DFT results

rev-vdW-DF2//r2SCAN+rVV10 gives the etch step (*Ge)2SiH2 → the surface without it + SiH2(g) (SiH2 leaving; once the site has reacted with 1 H2) on Si0.5Ge0.5(100)-(2×1):H (one H per dimer atom) (at the Si that starts bonded to H at 1.49, H at 1.49, Ge at 2.38 and Ge at 2.38 Å, whose 2.38 Å bond breaks, 1.22 nm² cell) (remark: r2SCAN+rVV10 missed its lab check on barriers; no saddle was found; one random arrangement of the alloy) an activation barrier of 3.82 eV.
r2SCAN+rVV10 predicts that a single W adatom on uncoated TiN(100) (remark: the program warned about an electronic state) has a distance to the nearest N atom (at its lowest site) of 1.89 Å, a height above the clean surface's outermost atom (at its lowest site) of 1.72 Å, a Bader charge (at its lowest site) of -0.21 e and a magnitude of its Hirshfeld spin moment (at its lowest site) of 0.97 μB.
LAK on r2SCAN geometries predicts that an In atom (bonded to 4 O; 3.31 Å from the defect) at an O vacancy holding one H (charge +1; as H on metal; the missing O was bonded to 4 In; nearest metals In at 2.0 Å, In at 2.3 Å, In at 2.6 Å, In at 2.6 Å and In at 3.5 Å) in amorphous indium gallium zinc oxide with an atomic ratio of In:Ga:Zn = 4:1:1 (remark: such values missed their lab check, which had only other elements; a learned potential made the glass) has a quadrupole coupling C_Q of ¹¹⁵In of -153 MHz.
r²SCAN predicts that an In atom (with a share of the trapped electrons; neighbours O at 2.14, 2.17, 2.20 and 2.32 Å; nearest metal In at 3.04 Å; 5.16 Å from the defect) at interstitial H (charge -1; as a hydroxyl; nearest metals In at 2.4 Å, Ga at 2.5 Å, In at 2.5 Å, In at 2.7 Å and Ga at 3.0 Å) in a-InGaO (In:Ga = 1:1) (remark: a learned potential made the glass; metals trap two of the electrons, and in HSE06 such forms are almost never as stable as charge +1; includes a lasting rearrangement of the glass) has a gain of s electrons in the atom's sphere (relative to the same atom without the defect) of 0.12.
r2SCAN+rVV10 gives In-doped polar orthorhombic Hf0.5Zr0.5O2 (Pca2₁) with In on 18.8% of cation sites and charge-compensating vacancies on 4.69% of O sites (stress-free, one quasi-random Hf13Zr13In6O61 cell, single domain, axis 1 the long one and 3 along the polarization as counted from fluorite) (remark: not checked against measurements; the polar phase is strongly distorted; a more distorted form of the stress-free polar phase is lower) a piezoelectric constant e33 of -0.44 C/m², a piezoelectric constant e31 of -0.26 C/m², a piezoelectric constant e32 of -0.85 C/m², a piezoelectric constant e15 of 0.01 C/m² and a piezoelectric constant e24 of 0.60 C/m².
r2SCAN on HSE06 geometries predicts that the V_In-Al_Zn associate in indium gallium zinc oxide (#10) (Ga and Zn ordered in rows, charge -1, spin 1/2, on the In site with 6 O at a mean 2.19 Å, about Cs symmetry, nucleus: In with 6 O at 2.10 to 2.28 Å, 2.22 Å from the atom with the most spin, mean of 2 alike) (remark: the isotropic part lacks core polarization) has an isotropic ¹¹⁵In hyperfine coupling a of -80.6 MHz and an axial ¹¹⁵In hyperfine coupling b (A∥ = a + 2b) of -2.43 MHz.
HSE gives the Mo_i defect in baddeleyite-type hafnium(IV) oxide (in its lowest form at each charge) (remark: not checked against measurements) a relaxation volume (charge +2, Fermi level at the valence band top) of 8.3 Å³ and a relaxation volume (charge +2, Fermi level at the conduction band bottom) of 8.5 Å³.
HISS gives the Be_C defect in 4H-carborundum (on the quasi-cubic site of C, net spin 0 μB at charge +4 and 1 μB at charge +3) (remark: it has rearranged away from the named sites; an unsure charge correction; such values missed their lab check) an emission width at 0 K (electron capture at charge +4) of 0.39 eV.
r2SCAN+rVV10 gives the reaction O-H* + Ru(tmm)(CO)3 → O-Ru(CO)3(tmm·H)* (Ru(tmm)(CO)3 = tricarbonyl(trimethylenemethane)ruthenium) at a full inhibitor layer of butanoic acid (bound by nPrCOOH + OH* → C4H7O2* + H2O; 3.4 per nm²), less one molecule per cell, on a-SiO2 with a surface OH coverage of 4.1 per nm² (1.45 nm² cell) (remark: an unconfirmed saddle; one patch of a glass that a learned potential made; the slab has a lower form) a Bader charge of the reacting O atom at the transition state of -1.52 e, a Bader charge of the reacting H atom at the transition state of 0.22 e, a Bader charge of the reacting Ru atom at the transition state of 0.97 e and a Bader charge of the reacting C atom at the transition state of -0.17 e.
RPBE on r2SCAN geometries predicts that aluminum on the silicon sublattice at the (001) stacking fault in titanium disilicide (#70) (with a shift of 1/4[110], axes b < a < c) (remark: not checked against measurements) has a segregation energy (on the site nearest the fault plane, negative if bound) of -0.007 eV and a segregation energy (on the lowest site near the fault, negative if bound) of -0.024 eV.
r²SCAN gives Al on Co's site in fluorite-type CoSi2 (Fm-3m) (remark: not checked against measurements) a relaxation volume of 10.5 Å³, a slope of the formation energy with tensile biaxial strain in the (001) plane of -103 meV/% and a slope of the formation energy with tensile strain under uniaxial stress along [100] of -32 meV/%.
HSE06 on r2SCAN geometries gives a Zn atom (bonded to 4 O; 2.51 Å from the defect) at interstitial H (charge +1; as a hydroxyl; nearest metals In at 2.3 Å, Zn at 2.5 Å, In at 2.6 Å, In at 2.6 Å and In at 2.9 Å) in a-InZnO (In:Zn = 1:1) (remark: such values missed their lab check; a learned potential made the glass) a quadrupole coupling C_Q of ⁶⁷Zn of -21.0 MHz.
ωB97X-D3(BJ) gives gaseous ZnMe2(NH3) (name: amminedimethylzinc) a zero-point energy of 2.919 eV.
rev-vdW-DF2//r2SCAN+rVV10 gives gaseous InFCl2 (remark: only r2SCAN+rVV10 has a lab check's verdict) a dimerisation energy (per dimer, negative if bound) of -1.77 eV.
DD-r2SCAN predicts that the V_O defect in hexagonal lanthanum sesquioxide (in its lowest form at each charge) (remark: its two charges lie on unlike sites or axes; not checked against measurements) has a transition level above valence band (+2/+1) of 4.09 eV, a pressure coefficient of the transition level's height above the valence band (+2/+1) of 9 meV/GPa and a pressure coefficient of the transition level's depth below the conduction band (+2/+1) of -6 meV/GPa.
GGA-PBEsol gives an ordered alloy with Sb on 1 of 8 As sites in GaAs (F-43m) (neutral Ga8As7Sb cell of symmetry F-43m, in shear on (111) along [11-2], other stresses relaxed) (remark: not checked against measurements; earlier instabilities weren't tested) an ideal shear strength (first peak of the true stress) of 4.53 GPa, an engineering shear strain at the peak stress of 24.5 % and a change in the ideal shear strength from the pure host's of -10.3 %.